| compound | space group | case | functional | result |
|---|---|---|---|---|
| RbTl2IrBr6 | Pmmn, #59 | - | r2SCAN+rVV10 | principal component of the electric field gradient at the iridium site 1.50 ×10²¹ V/m²; (Vxx − Vyy)/Vzz at the Ir site 0.13; modulus of the iridium nuclear quadrupole coupling e²Qq/h 29.6 MHz; position of the highest-frequency peak in the iridium NQR spectrum 14.8 MHz |
| CsK2Au3Bi2 | R-3m, #166 | Mössbauer signal from 197Au nuclei | r2SCAN+rVV10 | Mössbauer quadrupole splitting of gold -3.79 mm/s; principal component of the electric field gradient at the gold site -35.6 ×10²¹ V/m²; (Vxx − Vyy)/Vzz at the Au site 0.19 |